First-principles data

formula & space group & case & method & remark & density of states within about 0.2 eV of the Fermi level [states/eV per atom] & energy relative to the unstrained cell [meV/atom] \\
\hline
SnNb₃C & Cmcm, #63 & ε_biax = +3% in the (100) plane, all other strains zero & PBEsol & doubtful & 0.718 & 31.82 \\